Simulation summary

Gd2Ru3Pt [R-3m] was studied in GGA-PBEsol (remark: without LO-TO splitting), where its highest phonon wavenumber at q = 0 (without LO–TO splitting) equals 256 1/cm.

CdHgZn2S4 [Cm] was studied in HSE (remark: without LO-TO splitting), where its highest phonon wavenumber at q = 0 (without LO–TO splitting) equals 315 1/cm.

Within DFT-LDA, Pt5Al [#123] (remark: without LO-TO splitting) is found to have a highest phonon wavenumber at q = 0 (without LO–TO splitting) of 357 1/cm.

Within HSE, Pt2B [#194] (remark: without LO-TO splitting) is found to have a highest phonon wavenumber at q = 0 (without LO–TO splitting) of 538 1/cm.

ordered Sn1.5Si1.5Pb [#156] (+1% equibiaxial strain in (10-10), other strain components zero) was studied in r²SCAN (remark: doubtful: differences from other cells or methods may come from unequal k-meshes, smearings or other settings; without LO-TO splitting), where its highest phonon wavenumber at q = 0 (without LO–TO splitting) equals 314 1/cm.

Within MACE-MPA-0 (machine-learned potential), ordered Ba0.5Sr0.25Ca0.25 [#216] (remark: without LO-TO splitting) is found to have a highest phonon wavenumber at q = 0 (without LO–TO splitting) of 106 1/cm.

Within MACE-MPA-0 (machine-learned potential), BeHg3TeS3 [#160] (-0.8% uniaxial strain parallel to [1-100]) (remark: without LO-TO splitting) is found to have a highest phonon wavenumber at q = 0 (without LO–TO splitting) of 445 1/cm.

Within r²SCAN+D3(BJ), Ag6N2O6SeS [#146] (remark: without LO-TO splitting) is found to have a highest phonon wavenumber at q = 0 (without LO–TO splitting) of 993 1/cm.

Within SevenNet-l3i5 (machine-learned potential), Mg2SnGeS6 [#146] (remark: without LO-TO splitting) is found to have a highest phonon wavenumber at q = 0 (without LO–TO splitting) of 332 1/cm.

gamma-molybdenum monocarbide [#187] (biaxially strained by -1% in the (0001) plane) was studied in r²SCAN (remark: without LO-TO splitting), where its highest phonon wavenumber at q = 0 (without LO–TO splitting) equals 621 1/cm.

HfNb2Mo [#123] (under +1.5% shear between [001] and [100]) was studied in GGA-PBEsol (remark: without LO-TO splitting), where its highest phonon wavenumber at q = 0 (without LO–TO splitting) equals 230 1/cm.

Within GGA-PBEsol, Zr3AuZn2 [#99] (remark: without LO-TO splitting) is found to have a highest phonon wavenumber at q = 0 (without LO–TO splitting) of 217 1/cm.

tungsten trioxide [#221] (under +6.75% shear between [001] and [110]) was studied in GGA-PBEsol (remark: without LO-TO splitting), where its highest phonon wavenumber at q = 0 (without LO–TO splitting) equals 627 1/cm.

Within GGA-PBEsol, MgZn3Se2Te2 [#6] (lattice fixed to that of CdZn3Se2Te2) (remark: without LO-TO splitting) is found to have a highest phonon wavenumber at q = 0 (without LO–TO splitting) of 274 1/cm.

Cu2CdPbTe4 [I-42m] was studied in MACE-MPA-0 (machine-learned potential) (remark: without LO-TO splitting), where its highest phonon wavenumber at q = 0 (without LO–TO splitting) equals 155 1/cm.

Within rVV10, 1T-zirconium ditelluride [#164] (+1.5% uniaxial strain parallel to [1-100]) (remark: without LO-TO splitting) is found to have a highest phonon wavenumber at q = 0 (without LO–TO splitting) of 202 1/cm.